HSE06 on r²SCAN geometries gives a Zn atom (bonded to 5 O; 3.88 Å from the defect) at an O vacancy holding one H (charge -1; as H on metal; the missing O was bonded to 1 In, 1 Ga and 2 Zn; nearest metals Ga at 1.7 Å, Zn at 2.0 Å, Zn at 2.4 Å, In at 3.1 Å and Ga at 3.2 Å) in amorphous form of InGaZnO4 (remark: such values missed their lab check; a learned potential made the glass; it may ionize in a larger cell; metals trap two of the electrons, and in HSE06 such forms are almost never as stable as charge +1) a C_Q (e²qQ/h) of ⁶⁷Zn of 8.5 MHz.
HSE06 on r²SCAN geometries predicts that a Ga atom (bonded to 4 O; 3.23 Å from the defect) at an O vacancy holding one H (charge -1; as H on metal; the missing O was bonded to 1 In, 1 Ga and 2 Zn; nearest metals Zn at 1.6 Å, In at 1.6 Å, Zn at 2.1 Å, Zn at 2.4 Å and Ga at 2.9 Å) in amorphous 1:1:4 indium-gallium-zinc oxide (remark: such values missed their lab check; a learned potential made the glass; it may ionize in a larger cell; metals trap two of the electrons, and in HSE06 such forms are almost never as stable as charge +1) has a ⁷¹Ga quadrupolar coupling constant C_Q of -8.2 MHz.